[PBEsol] MnP-type WP(010) [Pnma, orthorhombic], 8.1 Å film: density of states within about 0.2 eV of the Fermi level = 0.619 states/eV per atom
[r²SCAN+SOC] PdAg2GaF6 [P-1], (110) surface, 12.9 Å film (remark: doubtful: the cells may differ in a second way, such as a distortion that only some of them made, so their differences needn't come from the stated change): density of states within about 0.2 eV of the Fermi level = 0.350 states/eV per atom
[PBEsol] Ta2VFe intermetallic [Fm-3m, cubic], (110) facet, 4.3 Å film: density of states within about 0.2 eV of the Fermi level = 1.194 states/eV per atom
[HSE06] indium copper cobalt antimonide In3Cu2Co2Sb3 [P3m1, trigonal], (11-20) facet, 8.3 Å film: density of states within about 0.2 eV of the Fermi level = 0.366 states/eV per atom
[HSE03] SrRhZn intermetallic [P4/nmm, tetragonal], (100) facet, 11.2 Å film (remark: doubtful): density of states within about 0.2 eV of the Fermi level = 0.436 states/eV per atom
[HISS] Co2NiAl3 [P3m1], (11-20) surface, 5.4 Å film: density of states within about 0.2 eV of the Fermi level = 0.313 states/eV per atom, spin polarisation near the Fermi level = 23.85 %, largest spin moment on one atom = 1.950 μB
[HSE06] Fe2CoNi3 [P-3m1], (11-20) surface, 4.9 Å film (remark: doubtful: the cells may be in different spin or electronic states, so their differences needn't come from the stated change): density of states within about 0.2 eV of the Fermi level = 0.234 states/eV per atom, spin polarisation near the Fermi level = 34.79 %, largest spin moment on one atom = 3.333 μB
[r²SCAN+D3(BJ)] Ti3RhZn2 intermetallic [P4mm, tetragonal], (110) facet, 4.4 Å film: density of states within about 0.2 eV of the Fermi level = 1.106 states/eV per atom
[r²SCAN] Fe3RhPd2 intermetallic [Cmmm, orthorhombic], (100) facet, 5.7 Å film: density of states within about 0.2 eV of the Fermi level = 0.847 states/eV per atom, spin polarisation near the Fermi level = -70.10 %, largest spin moment on one atom = 3.372 μB
[r²SCAN+SOC] V5Mo2 intermetallic [C2/m, monoclinic], (100) facet, 13.4 Å film: density of states within about 0.2 eV of the Fermi level = 1.072 states/eV per atom
[r²SCAN+D3(BJ)-ATM] BaPt4In6 intermetallic [I-42m, tetragonal], (001) facet, 10.0 Å film (remark: doubtful): density of states within about 0.2 eV of the Fermi level = 0.639 states/eV per atom
[r²SCAN+rVV10] strontium phosphide Sr2P [R-3m, rhombohedral], (11-20) facet, 4.5 Å film: density of states within about 0.2 eV of the Fermi level = 0.577 states/eV per atom
[HSE06] Y2FeIrGa4 intermetallic [Amm2, orthorhombic], (110) facet, 8.9 Å film (remark: not the ground state): density of states within about 0.2 eV of the Fermi level = 0.347 states/eV per atom, spin polarisation near the Fermi level = 5.77 %, largest spin moment on one atom = 3.110 μB
[r²SCAN] La5FeAg2 intermetallic, (010) surface slab, about 12 Å thick (on the ordered crystal's own axes), with Ce for the outermost La: density of states within about 0.2 eV of the Fermi level = 1.349 states/eV per atom
[PBEsol] MgSc3Zn intermetallic, (010) surface slab, about 10 Å thick ({001} on the underlying tetragonal axes), with Li for the outermost Sc: density of states within about 0.2 eV of the Fermi level = 0.827 states/eV per atom
[PBEsol] Ta4Cr intermetallic, (100) surface slab, about 7 Å thick ({210} on the underlying cubic axes): density of states within about 0.2 eV of the Fermi level = 1.159 states/eV per atom
[PBEsol] zirconium gold germanide Zr4AuGe [P4/mcc, tetragonal], (101) facet, 8.4 Å film: density of states within about 0.2 eV of the Fermi level = 1.066 states/eV per atom
[r²SCAN] W3Mo intermetallic [P4/nmm, tetragonal], (100) facet, 4.7 Å film: density of states within about 0.2 eV of the Fermi level = 1.254 states/eV per atom
[PBEsol] CdSnBi2 intermetallic [I-42d, tetragonal]: density of states within about 0.2 eV of the Fermi level = 0.104 states/eV per atom, shear modulus (Hill average) = 12.11 GPa, Young's modulus (Hill average) = 32.73 GPa, elastic constant C11 = 46.63 GPa, elastic constant C12 = 32.23 GPa, elastic constant C13 = 31.49 GPa
[PBEsol] Au2Ga2Sn intermetallic [P6_3/mmc, hexagonal], (0001) facet, 6.4 Å film (remark: doubtful): density of states within about 0.2 eV of the Fermi level = 0.573 states/eV per atom
[r²SCAN+rVV10] V3Ru4Ni intermetallic [I4/mmm, tetragonal], (100) facet, 8.4 Å film: density of states within about 0.2 eV of the Fermi level = 1.053 states/eV per atom
[vdW-DF3-opt1] MoNi2 intermetallic [I4/mmm, tetragonal], (001) facet, 16.1 Å film: density of states within about 0.2 eV of the Fermi level = 1.033 states/eV per atom
[SOGGA] palladium indium antimonide Pd3In2Sb [Cmcm, orthorhombic], (110) facet, 12.2 Å film: density of states within about 0.2 eV of the Fermi level = 0.485 states/eV per atom
[r²SCAN+SOC] NbW3Mo intermetallic [Fmm2, orthorhombic], (010) facet, 6.7 Å film: density of states within about 0.2 eV of the Fermi level = 0.897 states/eV per atom
[PBEsol] Pt3In [P63/mmc]: density of states within about 0.2 eV of the Fermi level = 0.829 states/eV per atom
[r²SCAN+SOC] palladium gold tin antimonide PdAu2Sn2Sb2 [C2/m, monoclinic], (010) facet, 10.6 Å film: density of states within about 0.2 eV of the Fermi level = 0.425 states/eV per atom
[rev-vdW-DF2] La2GaAl5 [Amm2], (010) surface, 6.6 Å film: density of states within about 0.2 eV of the Fermi level = 0.850 states/eV per atom
[PBEsol] Y2ZnSn intermetallic [P2_1/m, monoclinic], (100) facet, 11.2 Å film: density of states within about 0.2 eV of the Fermi level = 1.141 states/eV per atom
[HSE06] titanium nickel nitride Ti6Ni2N [C2/m, monoclinic], (100) facet, 5.0 Å film (remark: doubtful: the k-mesh, or the interpolation on it, may be too coarse): density of states within about 0.2 eV of the Fermi level = 0.805 states/eV per atom
[rev-vdW-DF2] Ti4Ru5Ge [P4/mmm] (remark: doubtful): density of states within about 0.2 eV of the Fermi level = 0.243 states/eV per atom
[r²SCAN+rVV10] hafnium silver germanide HfAgGe2 [P4/nmm, tetragonal], (101) facet, 7.1 Å film: density of states within about 0.2 eV of the Fermi level = 0.410 states/eV per atom
[optB88-vdW] NbWSSe3 [Pmn2_1, orthorhombic], 2D slab, 3 layers: density of states within about 0.2 eV of the Fermi level = 0.461 states/eV per atom